ordered In₀.₄Al₀.₆N [R3̄m, No. 166], -1.2% (0001) biaxial strain by DFT (PBE) -> orientationally averaged effective hole mass (harmonic average) 0.705 mₑ, total energy per atom referenced to zero strain 5.059 meV/atom, average of the two in-plane principal stresses (tension taken as positive) -6.505 GPa